(100)-oriented YNbSi surface in I4/mmm, 3.9 Å film by PET-OMat-S (machine-learned potential) -> specific surface energy 1.6 J/m²
Ba2Ag2AsSb in P-6m2, neutral As vacancy, 24-atom cell by r²SCAN -> average nearest-neighbor outward relaxation at the defect site 0.080 Å, max. displacement of host atoms 0.080 Å
W2Mo2S5Se3 in Cm, Sb(S) (site 5 of 5), 10% Sb by r²SCAN+D3(BJ) -> a-axis lattice constant 26.21 Å, lattice parameter b 3.232 Å, unit cell dimension c 5.594 Å, ⟨d⟩ from the doped site to its 3 NNs 2.759 Å, relative change in volume per atom 2.299 %
(101)-oriented NiAu2Zn3 surface in P4/mmm, 8.6 Å film by r²SCAN -> mean nearest-neighbour distance 2.502 Å, slab thickness d between the centres of the outermost atoms 7.796 Å, minimum atomic pair distance r_min 2.375 Å